DFT results

1. Pca2_1 Hf0.5Zr0.5O2:(Gd,Ga) with 3.12% Gd and 3.12% Ga on the cation sublattice and 1.56% charge-compensating V_O on the O sublattice, fully relaxed, one Hf15Zr15GdGaO63 special quasirandom structure (SQS), single-domain, x_1 along the long axis and x_3 along P, with P referenced to fluorite: LDA (remark: not checked against measurements) elastic constant C11 373 GPa, elastic constant C22 402 GPa, elastic constant C33 393 GPa, elastic constant C23 141 GPa, elastic constant C13 128 GPa, elastic constant C12 166 GPa
2. wz-Al0.83Sc0.17N with a cation-site Lu concentration of 12.5%, zero pressure, one Al34Sc8Lu6N48 SQS, single-domain state: LDA (remark: not checked against measurements) elastic constant C11 303 GPa, elastic constant C12 156 GPa, elastic constant C13 136 GPa, elastic constant C33 213 GPa, elastic constant C44 99 GPa
3. Sr and Si co-doped wurtzite AlN (8.33% and 8.33% of cation sites, respectively), zero pressure, one Al40Sr4Si4N48 SQS, single-domain state: r²SCAN (remark: not checked against measurements) elastic constant C11 335 GPa, elastic constant C12 125 GPa, elastic constant C13 107 GPa, elastic constant C33 336 GPa, elastic constant C44 100 GPa
4. polar orthorhombic (Pca21) ZrO2 with La on 6.25% of the cation sites and Nb on 6.25% of the cation sites, (001) film at +2% biaxial strain, one quasi-random Zr28La2Nb2O64 cell, single domain, axis 1 the long one and 3 along the polarization as counted from fluorite: LDA (remark: not checked against measurements) elastic constant C11 268 GPa, elastic constant C22 352 GPa, elastic constant C33 321 GPa, elastic constant C23 113 GPa, elastic constant C13 84 GPa, elastic constant C12 92 GPa